{"formula": "AlH3(N(CH3)3) adsorbed on Mo(110) precovered with 2.9 (CH3)3CN per nm²", "case": "1.75 nm² cell", "xc": "r²SCAN+rVV10//rev-vdW-DF2", "remark": "the same calculation in rev-vdW-DF2 missed its lab check on clean surfaces; it may split as it lands", "adsorption energy E_ads (negative = bound) [eV]": -3.08}
{"formula": "aqueous-phase Si–H scission by OH⁻ in the Si(SiH₃)₃-H cluster model of Si", "case": "1 M etchant, 2 more waters treated explicitly, associative channel", "xc": "DLPNO-CCSD(T)/CBS//B3LYP-D4 plus ωB97M-V/SMD solvation", "remark": "this method missed its lab check; the change with temperature is unreliable", "log10 of the reaction rate per bond in 1/s from the Eyring equation at 80 °C with 1 M etchant": 0.3}
{"formula": "monoclinic hafnium dioxide", "sg": "P2₁/c, #14", "case": "indium–lithium defect pair (In_Hf–Liᵢ), charge 0, atom: O with 2 Hf at 2.04 to 2.12 Å, 1 Li at 2.09 Å and 1 In at 2.17 Å, 2.1 Å from the defect", "xc": "HSE06 ΔSCF on r²SCAN geometries", "remark": "such values missed their lab check", "O 1s core-level shift relative to the same site in the perfect crystal [eV]": -0.18, "O 1s core-level binding energy shift relative to the average over O sites in the perfect crystal [eV]": -0.44}
{"formula": "reaction Ni(EtCp)2* → Ni(EtCp)* + (EtCp)* on Ni/Si-terminated NiSi(111) precovered with 1.3 (EtCp) per nm²", "case": "1.54 nm² of surface per periodic cell", "xc": "harmonic transition-state theory on rev-vdW-DF2", "remark": "this method missed its lab check on clean surfaces' barriers; DFT didn't follow the whole path", "base-10 logarithm of the forward reaction rate constant in s⁻¹ at 200 °C": -1.1, "base-10 logarithm of the forward reaction rate constant in s⁻¹ at 300 °C": 1.3, "base-10 logarithm of the forward reaction rate constant in s⁻¹ at 400 °C": 3.1, "log10 of the site-normalized backward rate constant in s⁻¹ at unit coverages, 300 °C": -19.1}